First-principles data

| crystal | space group | functional | result |
|---|---|---|---|
| Zr₂Zn₂Ga | C2/m | r²SCAN | optical absorption per unit volume of a small spherical particle in water between 400 and 700 nm 16 μm²/μm³; optical absorption per unit volume of a small spherical particle in water between 700 and 1350 nm 6.0 μm²/μm³ |
| YFeIn₄ | Cmcm | r²SCAN | formation energy per atom -0.20 eV per atom |
| Cs₄Rb₃AgCl₈ | C2/m | r2SCAN+rVV10 shifted to the HSE06 gap | long-wavelength limit of the optical refractive index n∞ 1.61; electronic contribution to the dielectric constant 2.58; optical constant n at 589 nm 1.62; Δn (long-wavelength limit) 0.007; birefringence value (Δn) at λ = 589 nm 0.008; Abbe number 46 |
| ScZr2Ru | Immm | r²SCAN | ε″ (interband, 0.5 eV) 42; ε″ (interband, 0.75 eV) 36; ε″ (interband, 1 eV) 35; ε″ (interband, 1.25 eV) 28; ε″ (interband, 1.5 eV) 25; ε″ (interband, 2 eV) 24 |